Calculated properties

rVV10 predicts that AlGeTe3 (#162) has a bulk elastic modulus of 29 GPa.
MACE-MPA-0 (machine-learned potential) predicts that Na2Ge2O5 (#12) has a bulk elastic modulus of 64 GPa.
DFT-PBEsol gives Al2NP (P3m1) a bulk elastic modulus of 117 GPa.
DFT-PBEsol predicts that CrNb6 (#12) has a bulk elastic modulus of 189 GPa.
DFT-PBEsol predicts that Hg6STe5 (#21) has a bulk elastic modulus of 44 GPa.
DFT-PBEsol gives SrCaBr2 (R-3m) a bulk elastic modulus of 14 GPa.
MACE-MPA-0+D3(BJ) (machine-learned potential) predicts that In3GaTe4 (R3m) has a bulk elastic modulus of 19 GPa.
DFT-PBEsol gives SnZnNa2Se4 (#121) a bulk elastic modulus of 33 GPa.
DFT-PBEsol gives Mo5Ta2 (#139) a bulk elastic modulus of 260 GPa.
MACE-MPA-0 (machine-learned potential) predicts that Cd3Zn2S3Se2 (#160) has a bulk elastic modulus of 49 GPa.
MACE-MPA-0 (machine-learned potential) predicts that Ta3MoGe2C2 (P3m1) has a bulk elastic modulus of 212 GPa.
DFT-PBEsol predicts that GaInAs2O8 (#2) has a bulk elastic modulus of 193 GPa.
PET-MAD-S 1.6 (machine-learned potential) predicts that Ag4CuCd (#12) has a bulk elastic modulus of 87 GPa.
DFT-PBEsol predicts that InAuCa2 (#123) has a bulk elastic modulus of 46 GPa.
PET-OMat-S (machine-learned potential) predicts that LiTlZrF6 (P312) has a bulk elastic modulus of 25 GPa.
DFT-PBEsol gives Cu2Mg2Sr3As4 (#164) a bulk elastic modulus of 58 GPa.